First-principles data

- elementary step CH2CH* → C2H2* + H* at the Co/Si-terminated (100) surface of CoSi: RPBE//rev-vdW-DF2 barrier height from the adsorbed reactant to the transition state 1.59 eV
- dissociation of adsorbed TaBr2 into TaBr* and Br* on Al-terminated Al3Ta(110): r2SCAN+rVV10//rev-vdW-DF2 (remark: the same calculation in rev-vdW-DF2 missed its lab check) barrier height from the adsorbed reactant to the transition state 0.72 eV